First-principles data

| Crystal | Symmetry | Case | Method | Remark | Result |
|---|---|---|---|---|---|
| Co1 Fe1 Mn1 Ni1 | I4̄m2 | neutral interstitial C atom, 32-atom cell, from the pure elements | r²SCAN | doubtful: it includes the strain energy of another functional's geometry | energy of formation 1.4 eV |
| Fe4 Ni1 Pt4 | I4/mmm | - | PBEsol | - | V/N 13 A^3/atom |